Computed values

According to DFT (PBE), In3Ga3As5Sb (Cm) (+2.25% uniaxial strain along [010], other dimensions held) has a strain-induced change in total energy of 3.638 meV atom⁻¹ and a tension-positive uniaxial stress of 2.006 GPa.
According to HSE06 hybrid DFT, monoclinic Cd3Hg2S2Te3 (Cm) (+1.5% biaxial strain in the (001) plane) (remark: doubtful: it includes the strain energy of another functional's geometry) has a strain-induced change in total energy of -5.649 meV atom⁻¹.
According to DFT-LDA, tetragonal Al-In compound Al3In (I4/mmm) (+1% biaxial strain in the (001) plane) (remark: doubtful: the k-mesh, or the interpolation on it, may be too coarse) has a strain-induced change in total energy of 0.631 meV atom⁻¹ and a half-trace of the in-plane stress tensor (compression negative) of 0.380 GPa.
According to PET-MAD-S 1.6 (machine-learned potential), rhombohedral aluminum(III) oxide (R3m) (+0.75% uniaxial strain along [11-20]) has a strain-induced change in total energy of 0.350 meV atom⁻¹ and a tension-positive uniaxial stress of 1.741 GPa.